Simulation summary

NiCoGeSi (P21/m, no. 11), (010) facet, 4.9 Å film
functional: SevenNet-0 (machine-learned potential)
specific surface energy: 1.44 J m-2

Sc4O3Se3 (R32)
functional: SevenNet-l3i5 (machine-learned potential)
average volume per atom: 17.5 A^3/atom

VZrP (Pnma, no. 62), (100) facet, 13.1 Å film
functional: PET-MAD-S 1.6 (machine-learned potential)
specific surface energy: 2.48 J m-2

nickel monoaluminide (NiAl) (R-3m, no. 166), (11-20) facet, 5.5 Å film
functional: r²SCAN
remark: doubtful
mean density of states in a window of roughly ±0.2 eV centred on EF: 0.523 states/eV per atom